Computed values

r2SCAN+rVV10 predicts that the reaction SiH3* → SiH2* + H* (further dissociation; following SiH3(NiPr2) → SiH3* + NiPr2*; the grafted Si is bonded to one Ge of the surface) on bare Ge(100), with buckled dimers (p(2×2)) (surface supercell of 1.28 nm²) (remark: not checked against measurements; a lower path may exist; a spin crossing wasn't calculated; a structure isn't fully relaxed) has an Ea of 1.36 eV.

HSE06-D3(BJ)//r2SCAN+rVV10 predicts that the reaction O-Mn(EtCp)* + HCOOH → O-Mn(O2CH)* + EtCpH (co-reactant's ligand exchange; following O-H* + Mn(EtCp)2 → O-Mn(EtCp)* + EtCpH; the grafted Mn is bonded to one O and one OH of the surface) on hydroxylated α-cristobalite SiO₂(101) with 4.9 single silanols per nm² (surface supercell of 1.63 nm²) (remark: r2SCAN+rVV10 missed its lab check on barriers) has a transition-state energy relative to the adsorbed state of 0.48 eV, an apparent barrier referenced to separated reactants of -0.48 eV, an energy barrier of the reverse surface reaction, from adsorbed products of 0.76 eV and an overall reaction barrier, maximum energy rise from any state to a subsequent state, including product desorption of 0.88 eV.

HSE06-D3(BJ)//r2SCAN+rVV10 predicts that the etch step ClF3(g) → ClF (near the surface, with no covalent bond to it) + F (held as an anion, near the surface but with no covalent bond to it) + F (on the site's own Si), with the surface's Si-Si parted (the first reaction of ClF3 near the Si-Si dimer bond of (*Si)2(*SiCl)SiCl) on Si(100)-(2×1), with one Cl on each dimer atom (1.18 nm² cell) (remark: r2SCAN+rVV10 missed its lab check on barriers; a spin crossing wasn't calculated; another bond may react more easily; the path was followed in a higher electronic state) has an intrinsic activation barrier (referenced to the adsorbed reactants) of 0.40 eV, a ΔE‡ measured from the separated reactants of 0.34 eV, a reverse barrier of 1.06 eV and a ΔE‡_overall (maximum of Ej − Ei with state j after state i) of 0.40 eV.

rev-vdW-DF2//r2SCAN+rVV10 predicts that the etch step NF3(g) → F (on 1 Ga) + NF2 (on 1 Sb) (NF3 breaking its N-F bond) on bare GaSb(110) (1.58 nm² cell) (remark: not checked against measurements) has an intrinsic activation barrier (referenced to the adsorbed reactants) of 0.04 eV, a ΔE‡ measured from the separated reactants of -0.10 eV, a reverse barrier of 2.01 eV and a ΔE‡_overall (maximum of Ej − Ei with state j after state i) of 0.04 eV.

r2SCAN+rVV10 predicts that the etch step (*N)2(*NH)Sn(NH2) + HF(g) → (*N)2(*NH)SnF + NH3(g) (HF replacing NH2; Sn in place of the reacting Si atom) on β-Si3N4(0001) with 6.0 NH2 and 6.0 NH per nm² (1.50 nm² cell) (remark: this method missed its lab check on barriers) has an intrinsic activation barrier (referenced to the adsorbed reactants) of 0.27 eV, a ΔE‡ measured from the separated reactants of -0.63 eV and a back-reaction barrier from an intermediate of 0.34 eV.

r2SCAN+rVV10 gives the reaction O-H* + Pt(MeCp)Me3 → O-Pt(MeCp)Me2* + CH4 (first ligand exchange) on hydroxylated α-Al₂O₃(0001), with 15.3 bridging OH per nm² (simulation cell of area 1.37 nm²) (remark: this method missed its lab check on barriers) a transition-state energy above the adsorbed reactants of 2.18 eV, an E(TS) − E(separated reactants) of 1.40 eV, a reverse energy barrier from the product state before desorption of 1.94 eV and an effective barrier with desorption included (largest climb from any state to a later one along the reaction path) of 2.18 eV.

RPBE//r2SCAN+rVV10 predicts that the reaction AlCH3(g) + NH2* → NH(AlH(CH3))* (insertion in a surface bond) at a surface In atom on H-terminated InN(0001) apart from the reaction site (0.75 ML H coverage, H on an adjacent In, 1.30 nm² surface cell) (remark: not checked against measurements; its electronic state is in doubt; the path was followed in a higher electronic state; the surface has already gained unpaired spins; the surface rearranged as it relaxed) has a transition-state energy relative to the adsorbed state of 1.42 eV.

HSE06-D3(BJ)//r2SCAN+rVV10 predicts that the reaction O-H* + Cu(acac)2 → O-Cu(acac)* + Hacac (first ligand exchange) on hydroxylated monoclinic HfO2(-111), with 2.3 terminal OH and 2.3 bridging OH per nm² (1.31 nm² cell) (remark: r2SCAN+rVV10 missed its lab check on barriers; a higher saddle may lie on the way; a lower path may exist; crowded by its periodic images) has a transition-state energy relative to the adsorbed state of 1.22 eV, an apparent barrier referenced to separated reactants of -1.38 eV and an energy barrier of the reverse surface reaction, from adsorbed products of 0.12 eV.

rev-vdW-DF2 on r2SCAN+rVV10 geometries predicts that the reaction Al-O + NH3 → Al-NH2 + H-O of one molecule with one Al-O bond in vitreous Al₂SiO₅ (attack on the Al of an AlO4 unit at one 1.7 Å bond chosen for a low saddle point, leaving O shared by 2 Al with a bridging angle of 126°) (remark: barely checked against measurements; a learned potential made the glass; other bonds change too; probably about 0.2 eV too low, to judge by coupled cluster on molecules; the search is unsure in glasses with a metal; includes the molecule's move from another atom, where it may react more easily; the attacked bond doesn't fully break) has an activation energy relative to the molecule's lowest-energy state next to the bond of 0.77 eV.